{"compound": "InGaZnO4 in the amorphous phase", "system": "O atom (bonded to 2 In, 1 Ga and 1 Zn; 2.64 Å from the defect) at interstitial H (charge -1; as H on metal; nearest metals In at 1.8 Å, In at 1.8 Å, Ga at 2.7 Å, Ga at 3.1 Å and In at 3.2 Å)", "method": "LAK on r2SCAN geometries", "remark": "such values missed their lab check; a learned potential made the glass; usually not the lowest form at this charge; the sign means little, as η is near 1", "¹⁷O C_Q [MHz]": 1.26}